hydroxylated monoclinic HfO2(001), with 7.6 bridging OH per nm², C atom (in C12H29N3Ta; bonded to 3 H and C; one of 7 alike) of the adsorbed product of the step O-H* + Ta(NtBu)(NEt2)3 → O-Ta(NtBu)(NEt2)2* + HNEt2, coverage 0.95 per nm² by HSE06 ΔSCF on r2SCAN+rVV10 geometries (remark: not checked against measurements; the product may have lower forms) → core-level C 1s binding-energy shift (relative to C bonded to 3 H and C in gaseous Ta(NtBu)(NEt2)3, C-C 1.53 Å) -0.14 eV
α-cristobalite SiO2(101) with 4.9 single silanols per nm², band of the bend of OH bonded to Si (mixed with the symmetric Si-O stretch of OH bonded to Si; the 3rd highest in wavenumber of 3 such; one mode per cell) at the reacting site after the step Si-O-H* + HfCl4 → Si-O-HfCl3* + HCl (earlier: SiCl4 binds at O-H and loses Cl as HCl, then H2O replaces the grafted group's Cl with OH, releasing HCl (three times)), 1.6 nm² cell by DFT (PBEsol) (remark: not checked against measurements; the product may have lower forms) → infrared intensity I⊥ (per cell, field perpendicular to the surface plane) 2.6 km/mol